Simulation summary

gas-phase dissociative electron attachment e⁻ + SiF(NMe2)3 → Si(NMe2)3⁻ + F / r2SCAN-D4//ωB97X-D3(BJ) (remark: not checked against measurements) / thermodynamic energy threshold E_thr at 0 K: 5.95 eV
Ga–P bond cleavage in Ga(OH)2(H2O)-PH2 (GaP cluster model) by acetic acid in aqueous solution, 3 extra explicit H2O, [etchant] = 1 M, incoming ligand coordinates to the metal first / PBE0-D3(BJ)/SMD//B3LYP-D4 (remark: this method missed its lab check; in ωB97M-V/SMD it lies below a neighboring minimum, so is no barrier from that side; includes the metal's uptake of water; the metal may hold too few waters) / Gibbs free energy change from the isolated reactants to transition state 3 (gallium–phosphorus bond scission) at 25 °C: -2.1 kJ mol⁻¹
Mo(CO)6* + O* → Mo(CO)5* + CO2* on Mo(110) predosed to 4.6 O per nm², in-plane cell area 1.75 nm² / RPBE//rev-vdW-DF2 (remark: the barrier may be too high, as the path starts above the reactants' lowest state; the clean surface's cell may differ in width) / transition-state energy relative to that on the clean surface, both referenced to the gas phase: 1.18 eV
gaseous CHCl2I⁺, doublet, cation of: dichloroiodomethane / ωB97X-D3(BJ) / C–H interatomic distance: 1.086 Å / minimum C–Cl distance between central atom and ligand: 1.702 Å / maximum C–Cl distance (central atom to ligand): 1.758 Å / C–I interatomic distance: 2.159 Å / Cl-C-Cl bond angle: 116 ° / minimum Cl-C-H angle: 111 °